First-principles data

crystal, symmetry, case, functional, remark, result, experimental value
KNdPdO3, C2/m, -, r2SCAN + SOC, "The undoped crystal's own electrons and holes change the coefficient by 10 μV/K or more up to 10¹⁸ per cm³ at 600 K and up to 10²⁰ at 900 K, and the second set's often at heavier doping and lower temperature too. Those values, of which some even have their sign reversed, hang on the gap, and on giving electrons and holes the same relaxation time. r2SCAN usually makes a gap too narrow. In the DFT code and without spin-orbit coupling, HSE06 gives these bands a gap of 2.35 eV", intrinsic Seebeck coefficient at 600 K with DOS scattering -750 μV/K; intrinsic Seebeck coefficient at 900 K with DOS scattering -524 μV/K, -
La4As2O4S5, P1, -, r2SCAN, -, wavenumber of the most intense Raman band 385 cm-1; integrated intensity of the strongest Raman line as a percentage of the total 9; scattering efficiency of the strongest Raman line 540 ×10⁻⁹ per cm per sr; total Raman scattering efficiency 6000 ×10⁻⁹ per cm per sr; average ion-clamped dielectric constant 5.76, -
BaPdS2, Cmcm, -, r2SCAN+rVV10, -, root-mean-square displacement of barium atoms along a at 298 K 0.122 Å; root-mean-square displacement of barium atoms along b at 298 K 0.093 Å; r.m.s. amplitude of thermal vibration of Ba along the c-axis at T = 298 K 0.139 Å; root-mean-square displacement of palladium atoms along a at 298 K 0.099 Å; root-mean-square displacement of palladium atoms along b at 298 K 0.110 Å; r.m.s. amplitude of thermal vibration of Pd along the c-axis at T = 298 K 0.092 Å, -
WOF3, P212121, -, r2SCAN+U, -, mean W on-site force constant 701 N/m; mean O on-site force constant 277 N/m; mean F on-site force constant 165 N/m, -
RhSbP, P21/c, free holes, r2SCAN + SOC, "The undoped crystal's own electrons and holes change the coefficient by 10 μV/K or more up to 10¹⁸ per cm³ at 600 K and up to 10¹⁹ at 900 K, and the second set's often at heavier doping and lower temperature too. Those values hang on the gap, and on giving electrons and holes the same relaxation time. r2SCAN usually makes a gap too narrow. HSE06 gives these bands a gap of 0.71 eV", peak τ-scaled power factor σS²/τ at room temperature 19 ×10¹⁰ W/(m K² s); peak τ-scaled power factor σS²/τ at 600 K 52 ×10¹⁰ W/(m K² s); peak τ-scaled power factor σS²/τ at 900 K 82 ×10¹⁰ W/(m K² s), -
Nb3ICl7, P3m1, -, r2SCAN+rVV10, -, average frequency weighted by the Nb partial VDOS 211 cm-1; average frequency weighted by the I partial VDOS 126 cm-1; average frequency weighted by the Cl partial VDOS 208 cm-1, -
rock salt CsBr, -, free holes, HSE06 + SOC, -, 600 K Seebeck coefficient when doped to 1e+18 carriers per cubic centimeter 824 μV/K; 600 K Seebeck coefficient when doped to 1e+19 carriers per cubic centimeter 626 μV/K; 600 K Seebeck coefficient when doped to 1e+20 carriers per cubic centimeter 428 μV/K; 600 K Seebeck coefficient when doped to 1e+21 carriers per cubic centimeter 232 μV/K, -
cesium lead bromide (CsPbBr3), P4/mbm, electrons in the conduction band, r2SCAN + SOC, -, 600 K Seebeck coefficient when doped to 1e+18 carriers per cubic centimeter -391 μV/K; 600 K Seebeck coefficient when doped to 1e+19 carriers per cubic centimeter -205 μV/K; 600 K Seebeck coefficient when doped to 1e+20 carriers per cubic centimeter -77 μV/K, -
iron indium sulfide (FeIn2S4), I-42m, temp. 300 K, r2SCAN+rVV10, -, median heat-carrier MFP 91 nm; median vg (heat carriers) 2.2 km s⁻¹; median relaxation time τ of the heat carriers 37 ps, -
Ba4Au2AsP, P2/m, -, r2SCAN+rVV10, -, constant-volume specific heat capacity at 298 K 0.186 J/g·K, -
ordered Mg0.5Zn0.5S, P-4m2, -, r2SCAN, -, Kurtz–Perry effective second-harmonic generation coefficient dKP 3.49 pm/V; largest second-harmonic generation d coefficient for all-parallel polarisations 4.77 pm/V; Miller's delta 0.079 pm/V, -
rubidium calcium bromide (Rb4CaBr6), R-3c, free holes, r2SCAN + SOC, "The holes are so heavy that they may hop rather than move in bands, which the calculation assumes", 900 K Seebeck coefficient when doped to 1e+18 carriers per cubic centimeter 790 μV/K; 900 K Seebeck coefficient when doped to 1e+19 carriers per cubic centimeter 592 μV/K; 900 K Seebeck coefficient when doped to 1e+20 carriers per cubic centimeter 394 μV/K; 900 K Seebeck coefficient when doped to 1e+21 carriers per cubic centimeter 200 μV/K, -
SrTi(PO4)2, C2/c, -, r2SCAN, -, highest polar LO phonon frequency 1194 cm-1, -
cesium holmium cadmium telluride (CsHoCdTe3), Cmcm, temp. 300 K, r2SCAN+rVV10, -, median group velocity of heat-carrying phonons along the direction of lowest thermal conductivity 0.69 km s⁻¹; median lifetime of heat-carrying phonons along the direction of lowest thermal conductivity 14 ps, -
copper zinc indium sulfide (CuZn3InS5), P1, -, r2SCAN, -, position of the strongest infrared absorption band 264 cm-1; highest infrared intensity among the vibrational modes 623 km/mol; total infrared intensity 2492 km/mol; highest polar LO phonon frequency 350 cm-1, -
tantalum manganese iron germanide (TaMnFeGe), F-43m, temp. 300 K, r2SCAN, -, median heat-carrier MFP 50 nm; median vg (heat carriers) 3.0 km s⁻¹; median relaxation time τ of the heat carriers 16 ps, -
CuAlP2Se6, R3, -, r2SCAN and r2SCAN+rVV10, -, largest linear electro-optic coefficient 1.83 pm/V; maximum n³r 46.3 pm/V; largest electro-optic n³r normalised to the permittivity along the field 4.30 pm/V, -
ordered Mg0.5Cd0.5Te, P3m1, -, HSE06 + SOC, -, ni(900 K) 9.7e+15 per cm³, -
wurtzite MgS, P63mc, -, r2SCAN, -, effective LO phonon energy ħω_LO 54 meV, -
SrTiO3, Imma, -, HSE06, -, high-frequency dielectric constant 5.08; optical refractive index 2.25; birefringence 0.003; below-gap reflectance 0.149; electronic part of the polarisability (αel) 8.20 Å³ per formula unit, "SrTiO3 (Pm-3m): electronic permittivity = 6.1 (refractive index squared), refractive index = 2.49; SrTiO3 (phase not stated): size of the birefringence = 0.0024 (single crystal, fully 18O-substituted, approximate low-temperature maximum, under 1.40 kV/cm along [110], rotating analyzer)"
nickel gallium oxide (NiGaO3), P-1, -, r2SCAN+U, -, average frequency weighted by the Ni partial VDOS 302 cm-1; average frequency weighted by the Ga partial VDOS 227 cm-1; average frequency weighted by the O partial VDOS 479 cm-1, -
PuBr3-type NdBr3, -, -, r2SCAN+rVV10, -, average volume per atom 29.8 Å³/atom, -
baddeleyite-type TiO2, P21/c, holes, r2SCAN + SOC, -, 300 K Seebeck coefficient when doped to 1e+18 carriers per cubic centimeter 652 μV/K; 300 K Seebeck coefficient when doped to 1e+19 carriers per cubic centimeter 455 μV/K; 300 K Seebeck coefficient when doped to 1e+20 carriers per cubic centimeter 271 μV/K; 300 K Seebeck coefficient when doped to 1e+21 carriers per cubic centimeter 120 μV/K, -
WO3, Pbcn, O 1s core level, HSE06, -, binding energy EB (E_VBM = 0) 526.76 eV, -
PrMnGeO5, P-1, -, r2SCAN+U and HSE06, -, position of the strongest infrared absorption band 619 cm-1; highest infrared intensity among the vibrational modes 1358 km/mol; total infrared intensity 6303 km/mol; highest polar LO phonon frequency 824 cm-1, -
gallium aluminum nitride (GaAl2N3), Cm, -, r2SCAN, signs depend on the cell's orientation, piezoelectric matrix element e11 (stress-charge form) 0.57 C/m2; piezoelectric matrix element e12 (stress-charge form) -0.45 C/m2; piezoelectric matrix element e13 (stress-charge form) -0.01 C/m2; piezoelectric matrix element e15 (stress-charge form) -0.71 C/m2; piezoelectric matrix element e24 (stress-charge form) 0.18 C/m2; piezoelectric matrix element e26 (stress-charge form) -0.26 C/m2, -
Mn3OF5, C2/m, temp. 300 K, r2SCAN+U, -, frequency ω at which the normalized cumulative κL of 100 nm grains reaches 50% 82 cm-1; frequency ω at which the normalized cumulative κL of 100 nm grains reaches 90% 199 cm-1, -
pyrochlore Y2Pt2O7, -, -, r2SCAN, without LO-TO splitting, highest Γ-point phonon frequency 689 cm-1, -
Ca2Sb2O2Se3, C2/m, holes, r2SCAN + SOC, "The undoped crystal's own electrons and holes change the coefficient by 10 μV/K or more up to 10¹⁸ per cm³ at 600 K and up to 10¹⁹ at 900 K, and the second set's often at heavier doping and lower temperature too. Those values hang on the gap, and on giving electrons and holes the same relaxation time. r2SCAN usually makes a gap too narrow. HSE06 gives these bands a gap of 0.63 eV", 300 K Seebeck coefficient when doped to 1e+18 carriers per cubic centimeter 368 μV/K; 300 K Seebeck coefficient when doped to 1e+19 carriers per cubic centimeter 181 μV/K; 300 K Seebeck coefficient when doped to 1e+20 carriers per cubic centimeter 56 μV/K, -
CaPd(BO3)2, R-3, at 300 K, r2SCAN, -, phononic part of the thermal conductivity 14 W/m·K; isotopically pure lattice thermal conductivity 15 W/m·K; κ_lat (grain size 100 nm) 8.7 W/m·K; lattice thermal diffusivity αL 5.8 mm²/s; volumetric heat capacity at constant volume 2.45 MJ/(m³ K); heat-capacity-weighted anharmonic linewidth (% of frequency) 0.99, -
intermetallic La7Ni16, I-42m, -, r2SCAN, -, plasma energy ħω_p along a 1.7 eV; Drude plasma energy ħω_p in the c direction 1.9 eV, -
C6H16N2O10Te2V2, P-1, electrons in the conduction band, HSE06 + SOC, -, 300 K Seebeck coefficient when doped to 1e+18 carriers per cubic centimeter -684 μV/K; 300 K Seebeck coefficient when doped to 1e+19 carriers per cubic centimeter -485 μV/K; 300 K Seebeck coefficient when doped to 1e+20 carriers per cubic centimeter -285 μV/K; 300 K Seebeck coefficient when doped to 1e+21 carriers per cubic centimeter -83 μV/K, -